HSE06 predicts that orthorhombic ordered Cs₀.₂₅Rb₀.₂₅Na₀.₅H (Cmc2₁, No. 36) has a computed direct band gap of 3.81 eV.
r2SCAN+rVV10 gives monoclinic (H₃O)Li₂(HF)₂(HF₂)F₂ (P2₁/c, No. 14) a mass density of 2.17 g/cc, an energy above the lowest-energy combination of other phases of 13 meV/atom and a cohesive energy E_c of 3.69 eV/atom.
r2SCAN predicts that rhombohedral KLi₂P (R3̄m, No. 166) has a volume per atom of 22.1 A^3/atom.
r2SCAN gives Heusler GdAu₂Cd a mass density of 12.99 g/cc, an energy above the lowest-energy combination of other phases of -30 meV/atom, a cohesive energy E_c of 3.67 eV/atom and an electronic density of states at the Fermi level N(E_F) of 0.55 per eV per atom.
r2SCAN predicts that orthorhombic FePtCu (Imm2, No. 44) has a mass density of 13.24 g/cc, an energy above the lowest-energy combination of other phases of 24 meV/atom, a cohesive energy E_c of 4.96 eV/atom and an electronic density of states at the Fermi level N(E_F) of 0.48 per eV per atom.
r2SCAN predicts that tetragonal Cs₂HgNiCl₆ (I4/mmm, No. 139) has a volume per atom of 27.0 A^3/atom.
r2SCAN gives orthorhombic Ta₂CoB₂ (Immm, No. 71) a mass density of 13.47 g/cc, an energy above the lowest-energy combination of other phases of 31 meV/atom, a cohesive energy E_c of 7.30 eV/atom and an electronic density of states at the Fermi level N(E_F) of 0.50 per eV per atom.
PBE predicts that cubic Lu₄Ir₇Ge₆ (Im3̄m, No. 229) has a mass density of 14.25 g/cc, an energy above the lowest-energy combination of other phases of -123 meV/atom, a cohesive energy E_c of 6.16 eV/atom and an electronic density of states at the Fermi level N(E_F) of 0.33 per eV per atom.